First-principles data

When GaAlCO in P3m1 (at 10 GPa) is calculated with RPBE (remark: doubtful: the average over energy may be far from the value at the Fermi level itself, and can even change the other way), the mean density of states in a window of roughly ±0.2 eV centred on E_F is 0.108 states/eV per atom.
When TaRuIrCo in Pmmm (-1.5% biaxial strain in the (100) plane) is calculated with DFT-LDA, the mean density of states in a window of roughly ±0.2 eV centred on E_F is 0.796 states/eV per atom and the average v_F is 4.193 10⁵ m/s.